Simulation summary

optB86b-vdW predicts that ordered InSe$_{0.875}$S$_{0.125}$ (P3m1) (remark: doubtful: it includes the strain energy of another functional's geometry) has a formation energy of -0.49 eV per atom.